Simulation summary

Calculations on AlHf4N3 (P63/mmc) with phonons alone in r²SCAN, at 300 K yield an electron mean free path λ at room temperature (r2SCAN) of 5.9 nm.
Calculations on Sc3S4 (I4/mmm) with phonons alone in r²SCAN, at 300 K yield an electron mean free path λ at room temperature (r2SCAN) of 9.3 nm.
With phonons alone in r²SCAN, at 300 K, we obtain for Ir₂NdP₂ (P4/nmm, tetragonal) an electron mean free path λ at room temperature (r2SCAN) of 7.0 nm.
Calculations on CuCa₄ (C2/m, monoclinic) with phonons alone in r²SCAN, at 300 K yield an electron mean free path λ at room temperature (r2SCAN) of 10.8 nm.
Calculations on Mo₃Nb₄Ti (Pmmm, orthorhombic) with phonons alone in r²SCAN, at 300 K yield an electron mean free path λ at room temperature (r2SCAN) of 5.1 nm.
With phonons alone in r²SCAN, at 300 K, we obtain for Pm2Mg3Hg3 (R3m) an electron mean free path λ at room temperature (r2SCAN) of 7.8 nm.
With phonons alone in r²SCAN, at 300 K, we obtain for Nb₆KSe₈ (P-6, hexagonal) an electron mean free path λ at room temperature (r2SCAN) of 2.3 nm.
With phonons alone in r²SCAN, at 300 K, we obtain for Zn₂AgCu (Fm-3m, cubic) an electron mean free path λ at room temperature (r2SCAN) of 9.9 nm.
Calculations on Pr3Mg4Tl4 (Immm) with phonons alone in r²SCAN, at 300 K yield an electron mean free path λ at room temperature (r2SCAN) of 9.5 nm.
With phonons alone in r²SCAN, at 300 K, we obtain for orthorhombic copper diselenide an electron mean free path λ at room temperature (r2SCAN) of 5.6 nm.
Calculations on ordered Hf₁.₅Zr₀.₅N (Pm, monoclinic) with phonons alone in r²SCAN, at 300 K yield an electron mean free path λ at room temperature (r2SCAN) of 5.5 nm.
Calculations on SnTi₃N (Cmcm, orthorhombic) with phonons alone in r²SCAN, at 300 K yield an electron mean free path λ at room temperature (r2SCAN) of 3.9 nm.